Computed values

Formula; Case; Functional; Remark; Formation energy in charge state +1 [eV]
interstitial hydrogen in amorphous indium gallium zinc oxide (In:Ga:Zn = 3:2:1); mean over 4 sites with 2 In around the hydroxyl's O, Fermi level at the conduction band minimum, against ½H2; HSE06; "a learned potential made the glass; not checked against measurements"; -0.70